First-principles data

r²SCAN + T-matrix and Boltzmann transport predicts that W incorporated on the In sublattice (W_In) in ZnInGaO4 (IGZO) (R3m) (ordered cell, q = +3, no phonon-electron scattering, n_def = 1e20 cm⁻³, isotropic average) (remark: this method missed its lab check on dopants that give free carriers; the defect's scattering is probably a little low; the change in the bonds probably reaches beyond the atoms calculated; the real, disordered material conducts heat much less well) has a lattice thermal conductivity (T = 300 K, boundary mean free path Λb = 20 nm) of 4.38 W/(m K), a lattice thermal conductivity (T = 300 K, boundary mean free path Λb = 100 nm) of 6.75 W/(m K) and a lattice thermal conductivity (T = 300 K, boundary mean free path Λb = 1000 nm) of 10.8 W/(m K).
rev-vdW-DF2 gives an ordered monolayer of the silanetriol C8H20O3Si (O-H* + R-Si(OH)3 → O-Si(OH)2R* + H2O, R = octyl) on (0001)-oriented alpha-quartz SiO2 substrate with 9.7 geminal surface hydroxyls per nm² (molecular coverage 4.87 nm⁻², 1 per periodic cell) (remark: this kind of calculation missed its lab check; such changes were mostly too negative; the silanes aren't cross-linked) a ΔWF upon coating (vacuum-level offset, band bending not included) of -0.97 eV.
HSE06 hybrid DFT predicts that N incorporated on the O sublattice paired with Mg incorporated on the Hf sublattice (N_O–Mg_Hf) in monoclinic hafnium(IV) oxide (charge +2, spin 1/2, on the O site with 3 Hf at a mean 2.08 Å, about C1 symmetry, nucleus: Mg with 4 O at 1.93 to 2.02 Å and 1 N at 2.03 Å, part of the defect, 2.03 Å from the atom with the most spin) (remark: the isotropic part lacks core polarization) has a ²⁵Mg HFC principal component Aii (smallest in magnitude) of -10.6 MHz, a ²⁵Mg HFC principal component Aii (middle in magnitude) of -10.7 MHz and a ²⁵Mg principal hyperfine coupling constant of largest magnitude of -15.4 MHz.
rev-vdW-DF2 predicts that C2(ads) → 2 C(ads) on Ru(10-15) has a carbon–carbon distance in the transition structure (bond being broken) of 2.25 Å, a magnitude of the TS imaginary frequency with the slab atoms held fixed of 275 cm⁻¹, a total net Bader charge of the adsorbed species in the TS geometry of -1.03 e and an E_ZPE(TS) − E_ZPE(IS) of -0.04 eV.
RPBE//r²SCAN+rVV10 predicts that the reaction Mo* + 3 CO(g) → Mo(CO)3(g) at the added Mo atom (originally bonded to 4 Mo) on Mo(110) with a single adatom (periodic surface cell, 1.75 nm² in area) (remark: not checked against measurements) has an overall reaction energy, normalised to the number of atoms removed of -0.81 eV.
r²SCAN+rVV10 predicts that a gain peak (mostly the Si-H stretch of SiH bonded to Ge) in the infrared difference spectrum (after less before, reacting groups only, field normal to the surface, 20 cm-1 line width) of the step SiH2Cl* → SiH* + HCl(g) (at two bonded surface atoms (Ge-SiH2Cl and Ge-H)) on otherwise H-covered Si(110) (1.3 nm² cell) (remark: not checked against measurements; this method's intensities are noisy on Si and Ge, and weak ones by twofold or more; the product may have lower forms) has an IR intensity gain per cell, expressed as a single line of equal peak height of 5.0 km/mol.